First-principles data

Within LAK on r²SCAN geometries, a Zn atom (bonded to 4 O; 3.45 Å from the defect) at an O vacancy holding one H (charge +1; as H on metal; the missing O was bonded to 3 In; nearest metals In at 2.1 Å, In at 2.3 Å, In at 2.5 Å, Zn at 3.4 Å and In at 3.5 Å) in amorphous InGaZnO_x (In/Ga/Zn molar ratio 5/1/6) (remark: such values missed their lab check; a learned potential made the glass) is found to have a ⁶⁷Zn C_Q of 19.2 MHz. An In-for-Hf substitution adjacent to H in an interstitial position in monoclinic HfO2 in No. 14 (charge +1, spin 1/2, about C1 symmetry, nucleus: Hf with 7 O at 2.07 to 2.20 Å, 2.07 Å from the atom with the most spin) was studied in DD-PBE0 on HSE06 geometries, where its spin-up minus spin-down electron count in the atom's Voronoi cell equals -0.017 electrons. Within LDA + Kubo-Greenwood on PBEsol geometries, Re randomly substituted for Ta in Ta in No. 229 (N_defects/N_sites = 3.0/100, static ions, directional average) is found to have a residual electrical resistivity of 3.7 μΩ-cm and a residual electrical resistivity normalized by defect concentration of 1.2 μΩ cm per % of sites. A surface Si atom (bonded to 2 Si and 4 Ti, and to Ti of the adsorbate; 0.1 Å below the adsorbate-free surface's top heavy atom) beside reacted TiCp(NMe2)3 (split into C6H18N3Ti (on Si and Ti) and C5H5 (on Ti)) on bare TiSi2 (001) substrate (C54 phase) (adsorbed at an areal density of 0.64/nm²) was studied in PBEsol ΔSCF on r²SCAN+rVV10 geometries (remark: its lab check passed, but had no case like this; the thin slab distorts; the surface is metastable, as it has a lower form; other products may be lower), where its EB(Si 2p3/2) (EF = 0, calibrated to one experimental line) equals 99.05 eV and its ΔBE(Si 2p3/2) vs. the substrate peak equals -0.10 eV. Within GGA-PBEsol, the band of the rock of CH3 bonded to C (mixed with the rock of CH2 bonded to C and O; the highest in wavenumber of 3 such; 3 modes per cell) at the reacting site after the step O-H* + Hf(OEt)4 → O-Hf(OEt)3* + EtOH on Q³ α-cristobalite SiO2(101) surface (4.9 SiOH nm⁻²) (cell area 1.6 nm²) (remark: such values missed their lab check in r2SCAN+rVV10; the product may have lower forms) is found to have an intensity-weighted ⟨ν̃_harm⟩ of 1147 1/cm. Within r²SCAN+rVV10, the band of the C-H stretch of CH3 bonded to two Rh (the lower in wavenumber of 2 such; one mode per cell) at the reacting site before the step Me* + H* → CH4 (earlier: CH4 dissociates at a bond to H) on clean Rh(111) surface (cell area 1.0 nm²) is found to have an average length of the stretching bonds of 1.153 Å and a longitudinal Cartesian force constant between the bonded atoms of 17.6 eV/Å². An ordered monolayer of the carboxylic acid C11H5F17O2 (R-COOH → RCOO* + ½ H2, R = 1H,1H,2H,2H-perfluorodecyl) on bare Ti(0001) (2.25 molecules per nm², 1 per cell) was studied in r²SCAN+rVV10 on rev-vdW-DF2 geometries (remark: not checked against measurements; r2SCAN+rVV10's magnetism here may be an artefact; a carboxylate has bent over, and binds through its carbon too; without spin, though the layer may be magnetic), where its ΔE_rxn per molecule (vs uncoated surface + gas, negative if favourable) equals -6.31 eV. Ag in an interstitial position in 4H-SiC in No. 186 (4H polytype, charge +1, atom: Si with 4 C at 1.80 to 2.07 Å and 1 Ag at 2.26 Å, 2.3 Å from the defect) was studied in HSE06 ΔSCF on r²SCAN geometries (remark: such values missed their lab check; the frozen core may make Si's shifts 10 to 20% too large), where its ΔEB(Si 2p) relative to the same site in the perfect lattice equals 0.80 eV and its Si 2p core-level shift with respect to the site-averaged pristine bulk value equals 0.82 eV. Within PBEsol on rescaled r²SCAN geometries, He bound to the Si vacancy in Mo3Si in No. 223 (remark: not checked against measurements) is found to have a base-10 logarithm of the number of vacancies per host atom needed to bind half of the helium atoms at 100 °C of -43.1, a base-10 logarithm of the number of vacancies per host atom needed to bind half of the helium atoms at 400 °C of -24.4 and a base-10 logarithm of the number of vacancies per host atom needed to bind half of the helium atoms at 800 °C of -15.7. The reaction O-H* + WF6 → O-WF5* + HF (first ligand exchange) on hydroxylated bixbyite In2O3(111) with 3.4 bridging OH/nm² (1.78 nm² surface cell) was studied in ωB97M-V//r²SCAN+rVV10 (remark: not checked against measurements), where its reaction energy from separated reactants to separated products, best site found equals -1.56 eV. gaseous RhHCl (name: chlorohydridorhodium) was studied in binary-encounter-Bethe (BEB) theory on G0W0 levels//ωB97X-D3(BJ) (remark: not checked against measurements), where its total electron ionization cross section at 10 eV equals 0.119 Å², its total electron ionization cross section at 12 eV equals 0.800 Å², its total electron ionization cross section at 15 eV equals 2.52 Å², its total electron ionization cross section at 20 eV equals 5.00 Å², its total electron ionization cross section at 30 eV equals 8.03 Å² and its total electron ionization cross section at 50 eV equals 10.3 Å². SiI on the mixed cobalt/silicon-terminated CoSi2 (110) surface was studied in optB88-vdW//rev-vdW-DF2 (remark: the same calculation in rev-vdW-DF2 missed its lab check), where its energy of formation from SiH4(g), HI(g) and H2(g) equals -1.63 eV.